{"formula": "a-InGaZnO₄ (low density, 5.53 g/cc)", "case": "In atom (bonded to 5 O; 3.38 Å from the defect) at an O vacancy (charge 0; the missing O was bonded to 1 In and 2 Ga; nearest metals Ga at 1.5 Å, In at 1.7 Å, Ga at 2.5 Å, Zn at 3.3 Å and In at 3.4 Å)", "xc": "r²SCAN", "remark": "such values missed their lab check, which had only other elements; a learned potential made the glass", "¹¹⁵In quadrupolar coupling constant C_Q [MHz]": 303, "electric field gradient asymmetry parameter": 0.62}